Computed values

r2SCAN gives Mg<sub>5</sub>Pt<sub>6</sub>Cu in Immm a number of 5d electrons per platinum atom in filled states of 9.4, a centroid of the occupied Pt 5d PDOS (E<sub>F</sub> = 0) of -3.17 eV, a number of 3d electrons per copper atom in filled states of 9.8 and a centroid of the occupied Cu 3d PDOS (E<sub>F</sub> = 0) of -2.35 eV.

r2SCAN gives FePS in P2/m a partial DOS of Fe 3d states at E<sub>F</sub> per eV and Fe atom of 0.20, a partial DOS of P 3p states at E<sub>F</sub> per eV and P atom of 0.031 and a partial DOS of S 3p states at E<sub>F</sub> per eV and S atom of 0.048.

r2SCAN gives Y<sub>3</sub>NiPt<sub>2</sub> in P2<sub>1</sub>/m a free-carrier plasma frequency of 3.17 eV, a r.m.s. Fermi speed of 3.55 ×10⁵ m/s, a ρ<sub>0</sub> × λ of 18.6 ×10⁻¹⁶ Ω m², a smallest intraband plasma frequency of 2.64 eV, a ħω_p (max) of 3.68 eV and a ρ × λ (best axis) of 14.5 ×10⁻¹⁶ Ω m².

r2SCAN predicts that LiHoO<sub>2</sub> in P2<sub>1</sub>/c (remark: 4f levels left out) has a pressure coefficient of the band gap dE_g/dP of 57.9 meV/GPa, a computed dE_g/d ln V of -6.32 eV, a computed hydrostatic deformation potential of the lowest direct gap (dE/d ln V) of -6.24 eV and a bulk modulus (K) of 109 GPa.